DFT results

Calculations on the Ni-decorated Σ9 (114)[1$\bar{1}$0] symmetric tilt grain boundary in fcc Cu (0.92 solute atoms per nm²) with DFT (r2SCAN) (remark: this method missed its lab check; a lower structure may exist; the solute's site lies off the boundary plane) yield a lowest segregation energy E$_{seg}$,min with respect to the most stable solute site in bulk Cu (negative if bound) of 0.01 eV.